Calculated properties

Q: What does HSE06 give for a Ca–Cl defect pair (Ca_Zr–Cl_O) in baddeleyite (ZrO₂) (charge -2, spin 1/2, on the O site with 3 Zr at a mean 2.09 Å, about C1 symmetry, nucleus: Zr with 7 O at 2.06 to 2.29 Å, 5.56 Å from the atom with the most spin) (remark: hardly checked against measurements for such a metal; much of the isotropic part may be the PAW potential's error; the isotropic part is numerically unsure by about 3 MHz; the orbital term is left out, and may be large; the isotropic part lacks core polarization)?
A: The A(⁹¹Zr) principal value (smallest in magnitude) is -4.69 MHz, the zirconium-91 principal hyperfine coupling (intermediate in magnitude) is -5.51 MHz and the ⁹¹Zr hyperfine interaction tensor eigenvalue of greatest magnitude is -5.84 MHz.

Task: estimate the HSE06 result for a La–vacancy defect pair (La_Hf–Va_O) in ZrHfO₄ in Pc (polar orthorhombic phase, Hf and Zr in alternate (001) planes, charge +2, spin 1/2, on the O site with 2 Hf and 1 Zr at a mean 2.11 Å, about C1 symmetry, nucleus: Zr with 7 O at 2.03 to 2.28 Å, 2.28 Å from the atom with the most spin) (remark: the defect's images may have set the spin's place; the isotropic part is numerically unsure by about 3 MHz; the isotropic part lacks core polarization).
Answer: A(⁹¹Zr) principal value (smallest in magnitude) 4.11 MHz, zirconium-91 principal hyperfine coupling (intermediate in magnitude) 5.43 MHz and ⁹¹Zr hyperfine interaction tensor eigenvalue of greatest magnitude 5.89 MHz